DFT results

Crystal  Space group  Method  Elastic constant C44 [GPa]  Poisson's ratio (Hill average)  Longitudinal speed of sound in a polycrystal [km/s]  Transverse speed of sound in a polycrystal [km/s]  Elastic Debye temperature [K]
Zn4GeSe5  No. 79  PET-OMAD-S (machine-learned potential)  21.60  0.285  4.059  2.227  272.1
Li2NbSbO6  R-3  SevenNet-0 (machine-learned potential)  98.43  0.233  6.976  4.114  611.0